DFT results

willemite-II Si3N4 (I-43d), neutral Si vacancy, 28-atom cell, N-rich by MACE-MPA-0 (machine-learned potential) → formation energy E_f 8.46 eV
stishovite (SiO2) (P42/mnm), neutral H interstitial, 48-atom cell, Si-rich by r2SCAN → formation energy E_f 6.44 eV
WTiC2 (P-6m2), neutral interstitial Ti (Ti_{i}), 32-atom supercell, elemental reference states by PBEsol → formation energy E_f 2.33 eV
In2GaAlO6 (P-6m2), neutral Al-on-In antisite, 30-atom cell, from the pure elements by PBEsol → formation energy E_f -3.01 eV